{"formula": "BeZn2PbTe4", "sg": "P-42m", "xc": "PBEsol", "formation energy [eV/atom]": -0.19}
{"formula": "tetragonal CsKIn2Pb2", "sg": "P4mm, No. 99", "xc": "r²SCAN+rVV10", "formation energy [eV/atom]": -0.31}
{"formula": "TiIn4N5", "sg": "I-4m2", "xc": "PBEsol", "formation energy [eV/atom]": -0.24}
{"formula": "LiNbO3-type MgSnO3", "xc": "PBEsol", "formation energy [eV/atom]": -2.16}
{"formula": "monoclinic HgTlInSnBr4", "sg": "Cm, No. 8", "xc": "PBEsol", "formation energy [eV/atom]": -0.73}
{"formula": "tetragonal AgAlSiTe4", "sg": "I-4, No. 82", "xc": "LDA", "formation energy [eV/atom]": -0.18}
{"formula": "orthorhombic AuAlS2", "sg": "Ibam, No. 72", "xc": "LDA", "remark": "doubtful: it includes the strain energy of another functional's geometry", "formation energy [eV/atom]": -0.75}
{"formula": "BeZn3At8", "sg": "C2", "xc": "optB86b-vdW", "remark": "doubtful: it includes the strain energy of another functional's geometry", "formation energy [eV/atom]": -0.55}
{"formula": "rhombohedral CaSnS3", "sg": "R-3c, No. 167", "xc": "revTPSS", "formation energy [eV/atom]": -1.00}
{"formula": "tetragonal TiPtRu2", "sg": "P4/mmm, No. 123", "xc": "LAK", "formation energy [eV/atom]": -0.53}
{"formula": "Mg2Ge2P3Bi", "sg": "C2", "xc": "r²SCAN+SOC", "formation energy [eV/atom]": -0.25}
{"formula": "monoclinic CsKAuP", "sg": "P2_1/m, No. 11", "xc": "PBEsol+D3(BJ)", "formation energy [eV/atom]": -0.52}
{"formula": "monoclinic Cd4MgBeS2Se4", "sg": "Cm, No. 8", "xc": "r²SCAN+rVV10", "formation energy [eV/atom]": -0.89}
{"formula": "monoclinic MgHgSeTe", "sg": "Cm, No. 8", "xc": "WC", "remark": "doubtful: it includes the strain energy of another functional's geometry", "formation energy [eV/atom]": -0.57}
{"formula": "Ba2RhTaO6", "sg": "Fm-3m", "xc": "r2SCAN", "formation energy [eV/atom]": -2.77}
{"formula": "AgBC4N4", "sg": "P-43m", "xc": "MS0", "formation energy [eV/atom]": 0.29}
{"formula": "monoclinic BiIn2SbTe6", "sg": "Pm, No. 6", "xc": "r²SCAN+rVV10", "formation energy [eV/atom]": -0.29}
{"formula": "trigonal RuMoSi4C6", "sg": "P3m1, No. 156", "xc": "LDA", "remark": "doubtful: it includes the strain energy of another functional's geometry", "formation energy [eV/atom]": 0.14}
{"formula": "orthorhombic Ag2SnGeTe4", "sg": "Fmm2, No. 42", "xc": "r²SCAN+D3(BJ)", "remark": "doubtful: it includes the strain energy of another functional's geometry", "formation energy [eV/atom]": -0.07}
{"formula": "orthorhombic Ta3NbW2Ag2", "sg": "Pmm2, No. 25", "xc": "vdW-DF-cx", "remark": "doubtful: it includes the strain energy of another functional's geometry", "formation energy [eV/atom]": 0.19}
{"formula": "tetragonal Zr2WIn", "sg": "P4/mmm, No. 123", "xc": "LDA", "formation energy [eV/atom]": -0.20}
{"formula": "tetragonal Ba2ScTaO6", "sg": "P4/mmm, No. 123", "xc": "SevenNet-0 (machine-learned potential)", "formation energy [eV/atom]": -3.22}
{"formula": "rhombohedral Ta2BeCo3", "sg": "R-3m, No. 166", "xc": "OFR2", "formation energy [eV/atom]": -0.28}
{"formula": "Ga4Te3Se3", "sg": "P1", "xc": "PBEsol", "formation energy [eV/atom]": -0.41}